r²SCAN+rVV10 gives MgSb6 (C2/m, No. 12) a heat of formation of 0.1 eV/atom.
r2SCAN gives Pt2SnGe (P-6m2) a heat of formation of -0.5 eV/atom.
r²SCAN+rVV10 gives AgPt2Se3 (P-3m1) a heat of formation of -0.4 eV/atom.
r²SCAN+rVV10 gives K2Sc6Te9 (P-3m1, No. 164) a heat of formation of -1.5 eV/atom.